Calculated properties

Task: estimate the DFT-r2SCAN result for RhPt2Ni5 in No. 139.
Answer: electronic density of states near the Fermi level (within about 0.4 eV) 1.117 states/eV per atom, spin polarization ratio near the Fermi energy -56.80 % and largest atomic spin magnetic moment 0.973 μB

Q: What does DFT-r2SCAN give for Ta7W in No. 115?
A: The electronic density of states near the Fermi level (within about 0.4 eV) is 0.943 states/eV per atom and the enthalpy of mixing ΔH_mix with respect to pure Pm-3n tungsten and Pm-3n tantalum is 7.206 meV per atom.